C16H14K2N6O5 (C2) was studied in hybrid DFT (HSE06), where its high-frequency dielectric constant equals 2.62, its index of refraction equals 1.62, its optical anisotropy Δn equals 0.129, its reflectance in the transparent region below the gap equals 0.056 and its electronic polarisability equals 37.1 Å³ per formula unit.

Within DFT (r2SCAN), Ag5BiF8 (I-4m2) is found to have a formation energy relative to the convex hull of 7 meV per atom, a cohesive energy Ec of 3.26 eV per atom, a mass per unit volume of 7.21 g cm⁻³ and a ΔEf with SOC of -1.524 eV per atom.